First-principles data

[r2SCAN] Zr₅ScN₄ [C2/m, monoclinic], (112̄) facet: surface energy σ = 1.56 J/m2
[r2SCAN] CdMg₂Se₃ [Cmc2₁, orthorhombic], (110) facet: surface energy σ = 0.43 J/m2